Computed values

## ordered Cd₀.₆Zn₀.₄S₀.₄Te₀.₆ (space group Cm, monoclinic), neutral H interstitial (Hᵢ), periodic cell with 30 atoms
WC results
remark: doubtful: the moment doesn't fit the electron count, so bands are partly filled on this k-mesh
net spin moment of the cell: 0.778 μB
largest spin moment on one atom: 0.159 μB

## Mg2Cd4Zn2PTe7 (space group Cm), far pair
hybrid DFT (HSE06) results
theoretical widest gap near the Fermi level: 1.831 eV
theoretical gap between filled and empty levels: 0.000 eV

## AcOH (space group R3̄m, rhombohedral)
hybrid DFT (HSE06) results
theoretical widest gap near the Fermi level: 4.417 eV
theoretical gap between filled and empty levels: 4.417 eV

## ordered Ba₀.₇₅Ca₀.₂₅Te (space group Cmmm, orthorhombic), neutral O interstitial (Oᵢ), periodic cell with 32 atoms
r2SCAN+D3(BJ)-ATM results
theoretical widest gap near the Fermi level: 1.774 eV
theoretical gap between filled and empty levels: 1.774 eV

## SrCo2N2 (space group I4/mcm), (100) surface, 6.0 Å film
DFT-PBEsol results
work function: 3.26 eV

## FeSn₂ (iron distannide) (space group Fmmm, orthorhombic), Mn at the Sn position (Mn(Sn)) (site 2 of 2), site fraction 1/24
DFT (r2SCAN) results
density of states within about 0.4 eV of the Fermi level: 0.403 states/eV per atom
spin polarisation near the Fermi level: 2.22 %
net spin moment of the cell: 4.307 μB
largest spin moment on one atom: 4.059 μB

## L12 TiIr₃, Mn at the Ti position (Mn(Ti)), site fraction 1/8
rMS-RPBEl results
density of states within about 0.4 eV of the Fermi level: 0.734 states/eV per atom
spin polarisation near the Fermi level: 9.49 %
net spin moment of the cell: 2 μB
largest spin moment on one atom: 3.001 μB

## NiCu3O6 (space group Cmmm), Mn substituting for Cu (site 1 of 2), 1 in 9
r2SCAN+rVV10 results
remark: doubtful: differences from other cells or methods may come from unequal k-meshes, smearings or other settings
largest spin moment on one atom: 3.204 μB